Calculated properties

PBE+D3(BJ) run on trigonal MoSTe in P-3m1, atomically thin sheet, 2 layers finished: mean distance to the nearest neighbour = 2.518 Å, height between the outermost atoms = 10.08 Å, mean spacing of the layers = 6.829 Å
PBEsol run on monoclinic CrN4Ti3 in C2/m finished: formation energy = -1.58 eV per atom